{"formula": "ferroelectric SrBi2Ta2O9", "case": "Cu replacing Bi", "xc": "DFT-HSE06", "distance from the Cu atom to its nearest neighbour, O (charge -1) [Å]": 1.91, "displacement of the Cu atom from the lattice site (charge -1) [Å]": 1.05, "distance from the Cu atom to its nearest neighbour, O (charge -2) [Å]": 2.01, "displacement of the Cu atom from the lattice site (charge -2) [Å]": 0.67}
{"formula": "HfZrO4", "sg": "Cmmm", "case": "Cu on Zr's site", "xc": "DD-RSH-CAM", "distance from the Cu atom to its nearest neighbour, O (charge +3) [Å]": 1.89, "displacement of the Cu atom from the lattice site (charge +3) [Å]": 0.42, "distance from the Cu atom to its nearest neighbour, O (charge +1) [Å]": 1.93, "displacement of the Cu atom from the lattice site (charge +1) [Å]": 0.16, "distance from the Cu atom to its nearest neighbour, O (charge 0) [Å]": 1.94, "displacement of the Cu atom from the lattice site (charge 0) [Å]": 0.12}
{"formula": "ZrSiO4", "sg": "I41/amd", "case": "Cu replacing Zr", "xc": "DFT-r2SCAN", "distance from the Cu atom to its nearest neighbour, O (charge -3) [Å]": 2.17, "displacement of the Cu atom from the lattice site (charge -3) [Å]": 0.01}
{"formula": "rutile GeO2", "case": "Cu in an interstitial position", "xc": "DFT-r2SCAN", "distance from the Cu atom to its nearest neighbour, O (charge +3) [Å]": 1.76, "distance from the Cu atom to its nearest neighbour, O (charge +2) [Å]": 1.81}